α-Al2O3 (R-3c), As on O's site, charge 0, spin 1/2, about C2 symmetry, nucleus: Al with 6 O at 1.86 to 1.97 Å, 4.72 Å from the atom with the most spin, mean of 2 alike by DD-PBE0 on HSE06 geometries (remark: the isotropic part lacks core polarization) -> isotropic hyperfine parameter a for ²⁷Al 12.2 MHz, ²⁷Al dipolar hyperfine coupling b (A∥ = a_iso + 2b) 1.35 MHz